Simulation summary

DFT-r2SCAN run on InGaZnO4 with an amorphous structure, O atom (bonded to 3 In and 1 Ga; to 3 In without the defect; 2.81 Å from the defect) at interstitial H (charge +1; as a hydroxyl; nearest metals In at 2.5 Å, In at 2.7 Å, In at 2.7 Å, Ga at 2.7 Å and Ga at 2.8 Å) (remark: not checked against measurements; a learned potential made the glass; without the cell's charged background, about 0.2 eV higher per unit of positive charge; with the core hole its sign may differ) finished: initial-state O 1s binding-energy shift (relative to its element's mean in the defect-free film) = 0.17 eV, initial-state O 1s binding-energy shift (relative to the same atom without the defect) = 0.48 eV
transition-state theory on r²SCAN-D4//PBE0-D3(BJ) run on gas-phase reaction Ti(NMe2)4 + H2S → Ti(NMe2)3(SH) + HNMe2 (remark: not checked against measurements; the barrier from the reactants' complex may be much higher) finished: log10 of the rate per molecule in s⁻¹ under 100 Pa of the co-reactant (200 °C) = 3.5, log10 of the rate per molecule in s⁻¹ under 100 Pa of the co-reactant (300 °C) = 3.3, log10 of the rate per molecule in s⁻¹ under 100 Pa of the co-reactant (400 °C) = 3.2
DFT-r2SCAN run on S on a Ni site at the Σ9 (221)[1-10] symmetric tilt grain boundary of CsCl-structured NiAl, replacing the least crowded nickel atom, one solute atom for every 0.74 nm² (remark: not checked against measurements) finished: segregation energy from a substitutional site in bulk NiAl (negative if bound) = -0.98 eV
DFT-HSE06 run on La,Ti-codoped m-HfO2 (P21/c), 12.5% La and 6.25% Ti per cation site, compensating V_O on 3.12% of O sites, fully relaxed Hf26La4Ti2O62 supercell, one special quasi-random structure (remark: not checked against measurements) finished: shortest edge of the pseudocubic cell = 5.174 Å, middle edge of the pseudocubic cell = 5.200 Å, longest edge of the pseudocubic cell = 5.353 Å
ωB97M-V//ωB97X-D3(BJ) run on pre-reaction complex of the gas-phase silylation AlCl3 + SiH2Cl2 → Al(SiHCl2)Cl2 + HCl, spin singlet (remark: not checked against measurements) finished: enthalpy at 298 K relative to the separated reactants = -43.7 kJ/mol
r²SCAN ΔSCF on r²SCAN+rVV10 geometries run on Mo(110) (clean surface), surface Mo atom (bonded to 10 Mo, and to C of the adsorbate; level with the adsorbate-free surface's top heavy atom; one of 2 alike) beside intact adsorbed benzene, surface coverage 0.89 nm⁻² (remark: its lab check passed, but had no case like this) finished: core-level Mo 3d5/2 binding energy (from the Fermi level, calibrated to one measured line) = 227.69 eV, core-level Mo 3d5/2 binding-energy shift (relative to the substrate's own line) = -0.21 eV, initial-state part of the Mo 3d5/2 shift (relative to the substrate's own line) = -0.10 eV, final-state (screening) part of the Mo 3d5/2 shift (relative to the substrate's own line) = -0.11 eV
rev-vdW-DF2 on r²SCAN+rVV10 geometries run on one Cd atom on suspended single-layer 1H-WS2 with two vertically aligned S vacancies, one per face (remark: the same calculation in r2SCAN+rVV10 missed its lab check) finished: binding energy (at its deepest site, against the free atom, positive if bound) = 0.22 eV, energy relative to the free atom (at the transition state for passing through) = 5.15 eV, energy relative to an adatom on the pristine sheet (at its deepest site) = -0.06 eV, energy relative to an adatom on the pristine sheet (at the transition state for passing through) = 5.31 eV
DFT-r2SCAN run on amorphous mixed oxide of indium, gallium and zinc in the atomic proportions 2:1:3, Zn atom (bonded to 4 O; 3.43 Å from the defect) at an O vacancy (charge 0; the missing O was bonded to 2 In, 1 Ga and 1 Zn; nearest metals Ga at 1.7 Å, In at 2.1 Å, In at 2.4 Å, Zn at 2.7 Å and Zn at 2.9 Å) (remark: such values missed their lab check; a learned potential made the glass; it may ionize in a larger cell) finished: quadrupole coupling C_Q of ⁶⁷Zn = 21.3 MHz, field-gradient asymmetry η = 0.77
DFT-PBEsol run on m-ZrO2, Ga interstitial (Ga_{i}), at the energy minimum of the migration path (remark: a rival form or path lies close; not checked against measurements) finished: lowest principal value of the elastic dipole (positive if it expands the crystal) (charge +1, Fermi level at the valence band top) = 6.6 eV, middle principal value of the elastic dipole (positive if it expands the crystal) (charge +1, Fermi level at the valence band top) = 14.9 eV, highest principal value of the elastic dipole (positive if it expands the crystal) (charge +1, Fermi level at the valence band top) = 18.1 eV
DFT-r2SCAN run on amorphous ternary oxide containing indium and gallium in a mole ratio of 1 to 5, Ga atom (bonded to 4 O at 1.85 Å), pristine structure from quench run 2 (remark: such values missed their lab check; a learned potential made the glass) finished: quadrupole coupling C_Q of ⁷¹Ga = 16.7 MHz, field-gradient asymmetry η = 0.88
DFT-r2SCAN run on wurtzite GaN in P6_3mc, no. 186, P–F complex (P_{N}–F_{i}), charge state +3 finished: Bader charge of N (one atom 3.0 Å from the defect's centre) = -1.58 e, Bader charge of N (one atom 3.3 Å from the defect's centre) = -1.59 e, Bader charge of N (one atom 3.4 Å from the defect's centre) = -1.59 e, Bader charge of Ga (mean over 2 atoms 3.5 Å from the defect's centre) = 1.62 e, Bader charge of N (one atom 3.6 Å from the defect's centre) = -1.60 e, Bader charge of N (one atom 3.8 Å from the defect's centre) = -1.59 e
r²SCAN with HSE06 band edges run on 4H-SiC, Re replacing Si (ReSi), Wyckoff 2b site, 4-fold coordinated by C, mean neighbour distance 1.89 Å (remark: spin-orbit coupling matters here, and is left out; less sure for a partly filled d or f shell; a charge may not be stable; an unsure finite-size correction; the host's gap may be too narrow) finished: transition level above valence band (+3/+2) = 0.05 eV, transition level below conduction band (+3/+2) = 3.08 eV
DFT-r2SCAN run on amorphous mixed oxide of indium, gallium and zinc in the atomic proportions 3:1:2, O atom (bonded to 3 In and 1 Zn; 3.91 Å from the defect) at interstitial H (charge -1; as a hydroxyl; nearest metals Ga at 2.3 Å, In at 2.7 Å, In at 2.7 Å, Zn at 3.1 Å and In at 3.2 Å) (remark: not checked against measurements; a learned potential made the glass; metals trap two of the electrons, and in HSE06 such forms are almost never as stable as charge +1; includes a lasting rearrangement of the glass; without the cell's charged background, about 0.2 eV higher per unit of positive charge; with the core hole its sign may differ) finished: initial-state O 1s binding-energy shift (relative to its element's mean in the defect-free film) = -0.33 eV, initial-state O 1s binding-energy shift (relative to the same atom without the defect) = -0.28 eV
HSE06+rVV10 on r²SCAN+rVV10 geometries run on Sn/1H-WS2 monolayer with one upper-face S monovacancy (one Sn atom, no substrate) (remark: not checked against measurements; assumes that the spin changes freely) finished: barrier to pass through the sheet from where it lands (from above) = 8.16 eV, barrier to pass through the sheet from where it lands (from below) = 6.00 eV
optB86b-vdW run on a parallel bilayer of ZrS2 on H-MoTe2 sliding from AbA BcA to AbA CaB stacking, sites lettered from the bottom, anions in capitals, strained to a common lattice (remark: not checked against measurements; rough, as the gap is nearly or fully closed) finished: change in the electrostatic potential step (vacuum above minus below) = 23.1 mV, switchable 2D polarization (half the magnitude of the change in the vertical dipole per area) = 0.102 pC/m
RPBE run on AlRh in Pm-3m, no. 221, vacancy on the Al sublattice (VAl) (remark: the same calculation in r2SCAN missed its lab check on diffusion in compounds) finished: migration barrier = 1.94 eV, activation energy of diffusion, formation plus migration (stoichiometric crystal at 300 °C) = 2.70 eV
optB88-vdW//rev-vdW-DF2 run on surface reaction cyclo[CH2CH2CH2CH2CH]* → cyclo[CH2CH2CH2CHCH]* + H* over the Si-terminated (10-12) plane of TaSi2 (remark: not checked against measurements) finished: reaction energy (each species adsorbed separately) = 0.28 eV
optB88-vdW//rev-vdW-DF2 run on scission of SiFI3* into SiFI2* and I* on the (011) face of IrSi terminated by Si (axes b < a < c) (remark: not checked against measurements) finished: reaction energy (each species adsorbed separately) = -1.81 eV
DFT-PBEsol run on 5-atom Ti nanocluster on the CH3-capped Si(111) surface, one CH3 per top Si atom, most stable cluster geometry obtained, surface reaction not included (remark: the same calculation in r2SCAN+rVV10 missed its lab check; may include a change of the surface itself; rests on an intact structure that is metastable against reacting with the surface) finished: energy per atom relative to the bulk metal = 2.54 eV, binding energy per atom against free atoms (positive if bound) = 3.28 eV, energy to split into adsorbed clusters of 3 and 2 atoms = 2.85 eV
ωB97M-V/SMD//B3LYP-D4 run on the aqueous reaction H2O2 + SiH2(GeH3)2 → H2O + SiH(OH)(GeH3)2, undissociated molecules at 1 mol/L in pure water, no explicit solvent (remark: checked against only a few measurements) finished: Gibbs energy of reaction at 25 °C = -401.6 kJ/mol, electronic energy of reaction = -418.6 kJ/mol
B2GP-PLYP-D3(BJ)//ωB97X-D3(BJ) run on the gas-phase dissociation WPhCl5 → WPhCl4 + Cl (remark: not checked against measurements) finished: bond dissociation energy at 0 K = 2.02 eV
r²SCAN+rVV10 run on monoclinic (P21/c) Hf0.5Zr0.5O2 with Sb on 12.5% of the cation sites and compensating vacancies on 3.12% of the O sites, stress-free, one quasi-random Hf14Zr14Sb4O62 cell finished: monoclinic angle = 98.6 degrees, volume per cation site = 35.51 Å³
DFT-PBEsol run on bare AlN(10-10), band of the C-H stretch of CH3 bonded to Al and Si (one mode per cell) at the reacting site after the step SiMe3(NMe2) → SiMe3* + NMe2*, slab model with a cell area of 0.9 nm² (remark: not checked against measurements; the product may have lower forms; rough, from few k-points) finished: infrared intensity (per cell, summed over both in-plane directions) = 2.0 km/mol
DD-PBE0 on HSE06 geometries run on baddeleyite-type HfO2, Fe interstitial (Fe_{i}), charge +3, spin 3/2, about Ci symmetry, nucleus: Fe with 4 O at 1.81 to 1.85 Å and 2 Hf at 2.58 to 2.59 Å, part of the defect and with the most spin (remark: transition-metal guests' couplings missed their lab check; the orbital term is left out, and may be large) finished: isotropic ⁵⁷Fe hyperfine coupling a = 1.56 MHz, axial ⁵⁷Fe hyperfine coupling b (A∥ = a + 2b) = -5.55 MHz
B2GP-PLYP-D3(BJ)//ωB97X-D3(BJ) run on gaseous IrHF⁻, triplet, anion of: fluorohydridoiridium (remark: the singlet is spin-contaminated, so the true gap is probably about twice this) finished: electronic energy of the singlet relative to the triplet = 0.46 eV
RPBE ΔSCF on r²SCAN+rVV10 geometries run on Co(0001) (clean surface), surface Co atom (bonded to 9 Co, and to O of the adsorbate; level with the adsorbate-free surface's top heavy atom; one of 2 alike) beside reacted MoOCl4 (split into Cl2MoO (on Co) and 2 × Cl (on Co)), surface coverage 1.19 nm⁻² (remark: its lab check passed, but had no case like this; other products may be lower; about the mean of a spin-split line) finished: core-level Co 2p3/2 binding-energy shift (relative to the substrate's own line) = -0.16 eV
HSE06 ΔSCF on r²SCAN+rVV10 geometries run on pristine α-Al2O3(0001), P atom (bonded to 3 O of the surface) of reacted PCl3 (split into P (on O) and 3 × Cl (on Al)), surface coverage 0.73 nm⁻² (remark: not checked against measurements; other products may be lower) finished: core-level P 2p3/2 binding-energy shift (relative to P bonded to 3 Cl in gaseous PCl3) = -1.52 eV
rev-vdW-DF2 run on B(ads) on the Rh (111) facet, B at 1.8 at./nm², strongest binding site (remark: this method missed its lab check on pure metals) finished: adsorption energy (B taken from gaseous BH3 minus 3/2 H2, negative if exothermic) = -1.31 eV
rev-vdW-DF2 run on one Sn atom filling a single Co vacancy 3.8 Å beneath the Si-terminated (111) facet of CoSi2 (remark: this method missed its lab check on pure metals; the thin clean slab is slightly more stable with its upper planes slid; metastable, as a structure with a displaced host atom lies lower) finished: substitution energy (Sn taken from solid α-Sn, Co returned to ferromagnetic solid Co) = 3.82 eV
DFT-r2SCAN run on Ga2O3 with an amorphous structure, Ga atom (neighbours O at 1.83, 1.83, 1.86 and 1.88 Å; nearest metal Ga at 2.87 Å; 3.99 Å from the defect) at interstitial H (charge 0; as a hydroxyl; nearest metals Ga at 2.1 Å, Ga at 2.5 Å, Ga at 2.6 Å, Ga at 3.0 Å and Ga at 3.0 Å) (remark: not checked against measurements; a learned potential made the glass; it may ionize in a larger cell; this method's Ga and In couplings were 30 to 70% too small in two measured radicals; the isotropic part lacks core polarization; this form is never the stable one in HSE06) finished: isotropic ⁶⁹Ga hyperfine coupling = 97.0 MHz, principal ⁶⁹Ga hyperfine value (smallest in size) = 95.0 MHz, principal ⁶⁹Ga hyperfine value (middle in size) = 95.0 MHz, principal ⁶⁹Ga hyperfine value (largest in size) = 101 MHz
RPBE run on Ge in Fd-3m, no. 227, ordered alloy with Pb on 1 of 16 Ge sites, F-43m Ge15Pb cell, zero net charge, [111] tensile loading, transverse and shear stresses relaxed (remark: not checked against measurements; earlier instabilities weren't tested) finished: ideal tensile strength (first peak of the true stress) = 8.96 GPa, engineering tensile strain at the peak stress = 15 %, change in the ideal tensile strength from the pure host's = -17.8 %
r²SCAN-D4//ωB97X-D3(BJ) run on gas-phase dissociation MoCpF → MoCp + F (remark: not checked against measurements) finished: bond dissociation energy at 0 K = 6.48 eV